Calculated properties

Within DFT-r2SCAN, an O atom (bonded to 3 Ga; 3.63 Å from the defect) at an O vacancy holding two H (charge 0; as two H on metals; the missing O was bonded to 3 Ga; nearest metals Ga at 1.9 Å, Ga at 2.2 Å, Ga at 2.6 Å, Ga at 2.7 Å and Ga at 2.9 Å) in amorphous Ga$_{2}$O$_{3}$ (remark: not checked against measurements; a learned potential made the glass; with the core hole its sign may differ) is found to have an initial-state O 1s core-level shift (CLS) from the mean O binding energy in the defect-free film of -0.07 eV and an initial-state oxygen 1s core-electron binding energy minus that of the same atom without the defect of -0.04 eV.